First-principles data

- YScO3 in P3m1: LDA ΔHf -3.90 eV atom⁻¹
- MoZrCN in P3m1: LDA (remark: doubtful: it includes the strain energy of another functional's geometry) ΔHf -0.63 eV atom⁻¹
- TaTiHfN3 in P3m1: r²SCAN (remark: doubtful: it includes the strain energy of another functional's geometry) ΔHf -1.66 eV atom⁻¹
- 8H-SiC: vdW-DF2 (remark: doubtful: it includes the strain energy of another functional's geometry) ΔHf -0.24 eV atom⁻¹ [measured: SiC (phase not stated): formation enthalpy = -65.3 kJ/mol (298 K)]
- InPd6Au in P4/mmm: rVV10 (remark: doubtful: it includes the strain energy of another functional's geometry) ΔHf -0.18 eV atom⁻¹
- NbTaC in P2/m: PBEsol (remark: doubtful: it includes the strain energy of another functional's geometry) ΔHf -0.60 eV atom⁻¹
- ScInN2 in C2: PET-OMAD-S (machine-learned potential) ΔHf -0.92 eV atom⁻¹
- PtZrS4 in P2/m: PBE+D3(BJ) ΔHf -0.96 eV atom⁻¹
- fluorite-type SrBr2: SevenNet-0 (machine-learned potential) ΔHf -2.27 eV atom⁻¹ [measured: SrBr2 (P4/n): formation enthalpy = -716.4 kJ/mol (298 K)]
- Bi2Si3O9 in P6_3/m: r2SCAN+rVV10 (remark: doubtful: it includes the strain energy of another functional's geometry) ΔHf -2.52 eV atom⁻¹
- HfTa6C7 in Immm: PBEsol ΔHf -0.74 eV atom⁻¹
- SnGe7Pb4 in Cm: PBE ΔHf 0.23 eV atom⁻¹
- SnPb3O in Pm-3m: PBEsol ΔHf -0.33 eV atom⁻¹
- Ni5Ge2Si3 in C2/m: PBEsol ΔHf -0.32 eV atom⁻¹
- VYSe4 in P3m1: MACE-MPA-0 (machine-learned potential) (remark: doubtful: it includes the strain energy of another functional's geometry) ΔHf -0.84 eV atom⁻¹
- WLi8O6 in R-3: LDA (remark: doubtful: it includes the strain energy of another functional's geometry) ΔHf -2.10 eV atom⁻¹